ordered Ta0.5Nb0.5As0.25P0.75 (Pmm2) by PET-OMat-S (machine-learned potential) -> volume 16.5 Å^3/atom
thallium gallium arsenide (TlGaAs2) (P4/mmm) by DFT-r2SCAN -> volume 23.3 Å^3/atom